PBEsol+DMFT run on hexagonal CoTaGe (space group P6_3mc, hexagonal) finished: maximum long-time d-shell magnetic moment in the paramagnetic phase = 0.050 μ_B, maximum short-time (τ = 0) d-shell moment = 1.390 μ_B, effective mass enhancement = 1.198
PBEsol+DMFT run on cubic Al2RuZr (space group F-43m, cubic) finished: maximum long-time d-shell magnetic moment in the paramagnetic phase = 0.000 μ_B, maximum short-time (τ = 0) d-shell moment = 1.478 μ_B
PBEsol+DMFT run on cubic perovskite MoBaO3, +1.2% biaxial strain in the (001) plane finished: maximum long-time d-shell magnetic moment in the paramagnetic phase = 0.631 μ_B, maximum short-time (τ = 0) d-shell moment = 1.816 μ_B, effective mass enhancement = 1.646
PBEsol+DMFT run on orthorhombic PtIr3Mo2W2 (space group Cmm2, orthorhombic) finished: maximum long-time d-shell magnetic moment in the paramagnetic phase = 0.047 μ_B, maximum short-time (τ = 0) d-shell moment = 1.751 μ_B, effective mass enhancement = 1.041